First-principles data

Within CCSD(T)//ωB97X-D3(BJ), gaseous V(OiPr) (name: isopropoxovanadium) (remark: not checked against measurements) is found to have an ionisation energy (vertical) of 6.55 eV, an adiabatic ionisation potential (AIP) of 6.24 eV, a vertical electron affinity (VEA) of 0.77 eV, an adiabatic electron affinity (AEA) of 0.87 eV and a vertical detachment energy (VDE) of the anion of 0.92 eV.